Calculated properties

Crystal	Case	Functional	Remark	Result
unterminated a-Al2O3 slab	etch step CH3F(g) → CH3 (on 1 O) + F (on 1 Al), with the surface's O-Al and O-Al formed, and O-Al parted (CH3F breaking its C-F bond), A_cell = 1.11 nm²	r2SCAN+rVV10	one patch of a glass that a learned potential made	zero-point correction to the activation barrier (from the adsorbed state) -0.08 eV; zero-point correction to the transition-state energy (relative to the separated reactants) -0.03 eV; zero-point correction to the adsorption energy before reaction 0.05 eV; zero-point correction to the reaction energy (from the separated reactants to the product) 0.04 eV
6-cation-layer rutile (P42/mnm) GeO2(100) slab in vacuum	double-sided adsorption, 3 HF per side per (2×2) cell of 51 Å²	LDA on r2SCAN+rVV10 geometries	not checked against measurements	surface energy (mean of both faces, relative to the crystal and free HF at 0 K) -0.21 J/m2; energy relative to the bulk rutile (P42/mnm) phase and free HF at 0 K -56.2 meV per cation; energy change from the bare film (per HF taken up, negative if favorable) -1.668 eV